{"formula": "YFe2Ga2C", "sg": "P4/mmm", "case": "neutral C-on-Ga antisite, 24-atom cell", "xc": "r2SCAN", "mean outward relaxation of the nearest neighbours around the defect [angstrom]": -0.111, "largest displacement of a host atom [angstrom]": 0.132}
{"formula": "Co5Pd4Ni3", "sg": "Cm", "case": "neutral vacant cobalt site (next to 6 Co, 1 Ni and 5 Pd), simulation box of 36 atoms", "xc": "PBEsol", "mean outward relaxation of the nearest neighbours around the defect [angstrom]": 0.004, "largest displacement of a host atom [angstrom]": 0.102}
{"formula": "Co4ZnGa3", "sg": "P4/mmm", "case": "neutral vacant cobalt site (next to 4 Ga and 4 Zn), simulation box of 32 atoms", "xc": "PBEsol", "mean outward relaxation of the nearest neighbours around the defect [angstrom]": -0.061, "largest displacement of a host atom [angstrom]": 0.069}
{"formula": "Hf2PdAl3", "sg": "P63/mmc", "case": "neutral aluminum on the hafnium site, simulation box of 36 atoms", "xc": "r2SCAN", "mean outward relaxation of the nearest neighbours around the defect [angstrom]": 0.009, "largest displacement of a host atom [angstrom]": 0.127}